Simulation summary

With Boltzmann equation in PET-OMat, on a structure that the potential relaxed and DFT didn't, we obtain for UTl6O12 (R-3, #148) (temperature: 300) a direction-averaged lattice thermal conductivity at 300 K from the phonon BTE with a machine-learning interatomic potential of 1.68 W m⁻¹ K⁻¹, a BTE-calculated κ_latt in the direction of easiest heat flow at 300 K (ML interatomic potential) of 2.02 W m⁻¹ K⁻¹, a phonon thermal conductivity κ_ph in the direction where it is lowest, from the Boltzmann equation with an ML potential at 300 K of 1.52 W m⁻¹ K⁻¹, a ratio of largest to smallest principal lattice thermal conductivity at 300 K from the phonon Boltzmann equation with a machine-learnt potential of 1.33, an average isotopically pure lattice thermal conductivity at 300 K (BTE, machine-learning potential) of 1.69 W m⁻¹ K⁻¹ and a phonon ⟨Γ/ω⟩ at 300 K (MLIP, BTE) of 6.5 %. Calculations on PdLaSiH (P4/nmm, #129) with r2SCAN meta-GGA yield a smallest principal value of the phonon-limited resistivity tensor at 300 K of 27.11 uOhm cm. With rev-vdW-DF2, we obtain for PSBr (Pbcm, #57) a volumetric mass density of 2.60 g/cm3. Calculations on rock-salt lead monoselenide (Fm-3m, #225) with r2SCAN+rVV10 yield a max(⟨m_e*⟩, ⟨m_h*⟩) of 0.17 m0.